When an O atom (bonded to 1 In, 1 Ga and 2 Zn; 3.66 Å from the defect) at interstitial H (charge +1; as a hydroxyl; nearest metals Zn at 2.4 Å, Ga at 2.5 Å, In at 2.8 Å, In at 2.9 Å and Zn at 2.9 Å) in non-crystalline InGaZnO4 is calculated with LAK on r2SCAN geometries (remark: such values missed their lab check; a learned potential made the glass; includes a lasting rearrangement of the glass), the ¹⁷O QCC (C_Q) is -1.79 MHz. We ran DD-RSH-CAM on iron at the gallium position (FeGa) in α-Ga2O3 and found that its closest iron–oxygen distance, charge state 0 is 1.94 angstrom, its off-center distance of the Fe dopant, charge state 0 is 0.02 angstrom, its closest iron–oxygen distance, charge state -1 is 2.00 angstrom and its off-center distance of the Fe dopant, charge state -1 is 0.06 angstrom. We ran PW6B95-D3(BJ)//ωB97X-D3(BJ) on the gas-phase protolysis WF6 + (CH3)2NNH2 → W(CH3N(CH3)NH)F5 + HF (remark: the same calculation in ωB97M-V missed its lab check on transition metals' reaction enthalpies) and found that its enthalpy of reaction at 298 K is -16.4 kJ/mol. When the indium–nitrogen complex (InZn–NO) in ZnO (zinc oxide) (charge 0, atom: Zn with 1 N at 1.93 Å and 3 O at 1.99 to 2.00 Å, 1.9 Å from the defect) is calculated with HSE06 ΔSCF on r2SCAN geometries (remark: such values missed their lab check, which had only other elements), the Zn 2p core-level shift relative to the perfect crystal is -0.48 eV.